r2SCAN+D3(BJ) gives C10H12O8 [P-1, #2] a computed band-gap energy of 3.31 eV.

optB88-vdW gives Cu3Al5 [C2/m, #12] a DOS within ~0.2 eV of EF of 0.318 states/eV per atom.